DFT results

vdW-DF predicts that RuPtAl2 [P4/mmm, no. 123] (remark: without LO-TO splitting) has a highest-frequency Γ mode without LO–TO splitting of 304 cm^-1.

DFT (PBEsol) predicts that InAl4BAs6 [P3m1, no. 156] (remark: without LO-TO splitting) has a highest-frequency Γ mode without LO–TO splitting of 623 cm^-1.

MACE-MPA-0 (machine-learned potential) predicts that TaMoC2 [P-6m2, no. 187] (remark: without LO-TO splitting) has a highest-frequency Γ mode without LO–TO splitting of 587 cm^-1.

PET-MAD-S 1.6+D3(BJ) (machine-learned potential) gives C46H54Si2 [P-1, no. 2] (at 2 GPa) (remark: without LO-TO splitting) a highest-frequency Γ mode without LO–TO splitting of 3227 cm^-1.

MACE-MPA-0 (machine-learned potential) predicts that SrPr2Sc2O7 [I4/mmm, no. 139] (remark: without LO-TO splitting) has a highest-frequency Γ mode without LO–TO splitting of 685 cm^-1.

SevenNet-l3i5 (machine-learned potential) predicts that Co3Sn4 [R-3m, no. 166] (remark: without LO-TO splitting) has a highest-frequency Γ mode without LO–TO splitting of 142 cm^-1.

MACE-MPA-0 (machine-learned potential) predicts that Bi2Sn3Sb6 [R3m, no. 160] (remark: without LO-TO splitting) has a highest-frequency Γ mode without LO–TO splitting of 132 cm^-1.

SevenNet-0 (machine-learned potential) predicts that Eu4GeSTe4 [I4mm] (remark: without LO-TO splitting) has a highest-frequency Γ mode without LO–TO splitting of 148 cm^-1.

r2SCAN+D3(BJ) gives monoclinic CBr4 (at 2 GPa) (remark: without LO-TO splitting) a highest-frequency Γ mode without LO–TO splitting of 660 cm^-1.

rigid-ion Morse (force field) gives Mg2Zn5O7 [Imm2, no. 44] (Imm2 order with 29% unlike pairs) (remark: without LO-TO splitting) a highest-frequency Γ mode without LO–TO splitting of 685 cm^-1.

MACE-MPA-0 (machine-learned potential) predicts that ZrIr3Ge4 [Pm] (remark: without LO-TO splitting) has a highest-frequency Γ mode without LO–TO splitting of 233 cm^-1.

DFT (PBEsol) gives Sr4Mg5La [P4/mmm, no. 123] (remark: without LO-TO splitting) a highest-frequency Γ mode without LO–TO splitting of 183 cm^-1.